Simulation summary

## a-InGaZnO4 at a low density of 5.24 g/cm³, O atom (of a hydroxyl; neighbours Zn at 2.05 Å (which has 4 O), In at 2.16 Å (5 O); H at 0.962 Å; 0.96 Å from the defect) at interstitial H (charge -1; as a hydroxyl; nearest metals Zn at 2.7 Å, In at 2.8 Å, Ga at 2.8 Å, In at 3.0 Å and Zn at 3.1 Å)
LAK ΔSCF on r2SCAN geometries results
remark: a learned potential made the glass; metals trap two of the electrons, and in HSE06 such forms are almost never as stable as charge +1; includes a lasting rearrangement of the glass; without the cell's charged background, about 0.2 eV higher per unit of positive charge
O 1s BE shift vs. mean O BE of the defect-free film: 1.34 eV

## quartz (silicon(IV) oxide) [P3221, #154], pair made of hydrogen at an interstitial site and substitutional phosphorus on the silicon site, charge 0, atom: O with 1 Si at 1.61 Å and 1 P at 1.67 Å, 1.7 Å from the defect
HSE06 ΔSCF on r2SCAN geometries results
remark: such values missed their lab check
ΔBE(O 1s) vs. defect-free bulk: -0.55 eV